Q: What does a switching path (energies and Berry phases in r2SCAN+rVV10) give for barium gallium oxide (Ba₅Ga₆O₁₄) (space group Cmc2₁, #36)?
A: The ideal switching field is 3774.5 MV/cm.